Simulation summary

According to transition-state theory on rev-vdW-DF2//r²SCAN+rVV10 (no better than guessing on published processes), the initial uptake of tetrakis(dimethylamido)hafnium with no inhibitor on bare TiN(100) versus amorphous HfO2 with 6.7 OH per nm² (precursor at 10 Pa) (remark: this method missed its lab check on sticking probabilities; first steps on ideal surfaces, not a film's selectivity; one patch of a glass that a learned potential made; this approach missed its lab check on selectivity; uptake on TiN(100) may be too high) has a log10(rate on TiN(100) / rate on HfO₂) at 150 °C of 0.0, a log10(rate on TiN(100) / rate on HfO₂) at 250 °C of 0.0 and a log10(rate on TiN(100) / rate on HfO₂) at 350 °C of 0.1.